Formula  Space group  Method  Mean electron effective mass [electron masses]
Ga4Al2BAs7  R3m  HSE06 hybrid DFT  0.13
AlInGa4P4Sb2  P1  SOGGA  0.22
magnesium cadmium hafnium oxide (MgCdHf2O6)  Amm2  r2SCAN+D3(BJ)  0.45
Pb2SO  Pmc2_1  rVV10  0.43